## cyclic adsorbate cyclo[CH$_{2}$CH$_{2}$CH$_{2}$CH$_{2}$CH$_{2}$CH$_{2}$CH$_{2}$CH] on a Ru(0001) slab
rev-vdW-DF2 results
shortest C–Ru bond length between adsorbate and surface: 2.17 Å
shortest H–Ru bond length between adsorbate and surface: 1.95 Å
d$_{max}$(C-H) within the adsorbate: 1.17 Å
max. C-C bond length (adsorbate): 1.55 Å